Simulation summary

amorphous-phase SiO2, θ(F) = 4.1 nm⁻², ligand transfer F* + SOCl2 → Cl* + SOFCl, which hands Cl to a top Si atom (originally bonded to 3 O and 1 F), 1.45 nm² supercell; HSE06-D3(BJ)//r2SCAN+rVV10 (remark: r2SCAN+rVV10 missed its lab check on barriers; one patch of a glass that a learned potential made; the surface is metastable, as it has a lower form); Ea from the adsorbed state 2.55 eV; transition-state energy relative to the separated reactants 1.99 eV; backward barrier from the adsorbed product state 1.93 eV; overall barrier including desorption (largest rise from any state to a later one) 2.55 eV
Si0.5Ge0.5(100), with OH on each dimer's Si and H on its Ge, on alternate sides of the row, reaction O-H* + Ti(NMe2)4 → O-Ti(NMe2)3* + HNMe2 (first ligand exchange), 1.22 nm² cell; RPBE//r2SCAN+rVV10 (remark: r2SCAN+rVV10 missed its lab check on barriers; one random arrangement of the alloy); Ea from the adsorbed state 0.06 eV; transition-state energy relative to the separated reactants 0.42 eV; backward barrier from the adsorbed products 0.36 eV; overall energy barrier including desorption (largest rise from any state to a later one) 0.42 eV
H-covered Si(110) with one adatom bound to each topmost Si, etch step (*Si)(*SiH)2Si• + HBr(g) → (*Si)(*SiH)2SiBr + H(g) (the dangling bond taking Br from HBr), cell area 1.25 nm²; HSE06-D3(BJ)//r2SCAN+rVV10 with a CCSD(T) cluster correction (remark: this method missed its lab check on barriers; a lower path may exist; no saddle was found; semilocal DFT tends to lower or remove radicals' barriers); Ea (from the adsorbed state) 0.36 eV
4H-SiC(000-1), with one H on each top C atom, etch step (*Si)2CH2 → the surface without it + CH2(g) (CH2 leaving; once the site has reacted with 1 H2), 0.98 nm² cell; r2SCAN+rVV10 (remark: this method missed its lab check on barriers; a spin crossing wasn't calculated; no saddle was found; on the hexagonally stacked one of this polytype's two terraces); activation energy Ea 4.53 eV
H-covered Ge(111) with one adatom bound to each topmost Ge, etch step (*Ge)SiF3 → *GeF + SiF2(g) (SiF2 leaving), cell area 1.25 nm²; HSE06-D3(BJ)//r2SCAN+rVV10 with a CCSD(T) cluster correction (remark: r2SCAN+rVV10 missed its lab check on barriers; the saddle may be that of another motion); activation barrier 2.82 eV; backward barrier from the surface-bound products 0.14 eV; overall energy barrier (largest increase from any state to a subsequent one, including desorption) 3.06 eV